Computed values

Q: What does mBEEF give for MoCo2Al3 (P4/mmm)?
A: The electronic DOS in a window of about ±0.2 eV centered on the Fermi energy is 0.557 states/eV per atom.

Task: estimate the HSE12s result for AuCu₅Sn₂ (Pmm2).
Answer: electronic DOS in a window of about ±0.2 eV centered on the Fermi energy 0.212 states/eV per atom

Q: What does DFT (PBEsol) give for Zr₆CrAs₂ (P6̄2m) (at 20 GPa)?
A: The electronic DOS in a window of about ±0.2 eV centered on the Fermi energy is 0.649 states/eV per atom.

Q: What does DFT (r2SCAN) give for NaCu₂AsSe₄ (P4̄2m)?
A: The electronic DOS in a window of about ±0.2 eV centered on the Fermi energy is 0.395 states/eV per atom.